Q: What does PBEsol give for polar orthorhombic (Pca21) ZrO$_2$ ((101) film at +2% biaxial strain, uniform polarization reversal through the tetragonal structure) (remark: not checked against measurements)?
A: The ferroelectric switching barrier is 26.1 meV per formula unit and the half of the polarisation reversal 2P_s along the c-axis is 48.3 μC/cm².